Calculated properties

DFT-r2SCAN gives glassy cobalt-phosphorus (86 at.% Co and 14 at.% P) (remark: a learned potential made the glass) a density of 8.361 g cm⁻³, a mean number of nearest neighbours of 12.335, a bond length (mean) of 2.493 Å and an E_form of -0.036 eV atom⁻¹. r²SCAN+rVV10 predicts that germanium-arsenic-tellurium-selenium glass (9 at.% Ge, 19 at.% As, 54 at.% Te and 18 at.% Se) (remark: a learned potential made the glass) has a density of 5.248 g cm⁻³, an E-modulus of 19.659 GPa, a mean number of nearest neighbours of 2.490, a bond length (mean) of 2.629 Å and an E_form of 0.042 eV atom⁻¹. r²SCAN+rVV10 gives Sn-In-Ga-Zn-O glass (cation ratio Sn:In:Ga:Zn = 65:21:9:5) (remark: a learned potential made the glass) a density of 6.487 g cm⁻³, an E-modulus of 122.524 GPa, an average cation coordination number of 5.610, a bond length (mean) of 2.068 Å and an E_form of -1.764 eV atom⁻¹. r²SCAN+rVV10 gives amorphous Al53Ba22Hf13Sr12 oxide (remark: a learned potential made the glass) a density of 4.74 g cm⁻³. r²SCAN+rVV10 predicts that Si-K-P-O glass (cation ratio Si:K:P = 50:30:20) (remark: a learned potential made the glass) has a density of 2.33 g cm⁻³. r²SCAN+rVV10 gives amorphous As25Ge24Te51 (remark: a learned potential made the glass) a density of 5.29 g cm⁻³. DFT-r2SCAN predicts that amorphous Ta40Ti36Si24 (remark: a learned potential made the glass) has a density of 9.57 g cm⁻³. r²SCAN+rVV10 gives germanium-tellurium-selenium glass (13 at.% Ge, 37 at.% Te and 50 at.% Se) (remark: a learned potential made the glass) a density of 4.88 g cm⁻³.